First-principles data

According to r2SCAN+U, Na4Cu2Co2O5 [P42/mnm, tetragonal] has a volume of 13.4 Å³ per atom.